Simulation summary

Crystal  Space group  Case  Functional  Result
MgAs2O6  P-31m, No. 162  -  DFT-r2SCAN  volume 10.0 Å³ per atom
Fe2CoNi  F-43m, No. 216  -  DFT-r2SCAN  volume 11.3 Å³ per atom
Cu5Te4  P3m1  wavelength: 633, thickness: 10  DFT-r2SCAN  yellowness b* 5; chroma C* 9; share of sunlight that a flat surface absorbs 57 %; transmittance of daylight through a film 10 nm thick 60 %; width of the hyperbolic range of photon energy 0.00 eV; contrast of the reflectance between polarisations at 633 nm 31 points
LiCaMgAlS4  Pc  (010) surface  DFT-PBEsol  surface energy 0.30 J/m²
Be2GeO4  I-4, No. 82  -  DFT-r2SCAN  mean linear thermal expansion at 300 K in the full quasi-harmonic approximation by r2SCAN 4.0 10⁻⁶/K; share of the positive part of the expansion at 300 K that modes with a negative Grüneisen parameter cancel, by r2SCAN 2 %; ratio of the lattice thermal conductivity to the linear expansion at 300 K in r2SCAN 14.27 MW/m
ZnCoO2  Pmc21, No. 26  -  r²SCAN+U  formation energy -1.47 eV per atom
Ga3AlN4  Cm  -  DFT-HSE06  formation energy -0.79 eV per atom
Mg3NiO4  Pm-3m, No. 221  -  r²SCAN+U  formation energy -2.61 eV per atom